Simulation summary

crystal, symmetry, case, functional, remark, result
Zr₈Ru₃Pd, No. 123, -, HSE03, -, D(E) averaged from about 0.4 eV below to about 0.4 eV above EF 0.712 states/eV per atom
ZrMnRh₂, No. 123, -, DFT (r2SCAN), -, D(E) averaged from about 0.4 eV below to about 0.4 eV above EF 0.314 states/eV per atom; maximum spin magnetic moment on a single atom 3.952 μ_B
AgIn₅, No. 140, -, r2SCAN-L, doubtful, D(E) averaged from about 0.4 eV below to about 0.4 eV above EF 0.383 states/eV per atom
V₂Ru₄ZnSi, No. 129, +4.5% equibiaxial strain in (100), SG4, -, D(E) averaged from about 0.4 eV below to about 0.4 eV above EF 0.425 states/eV per atom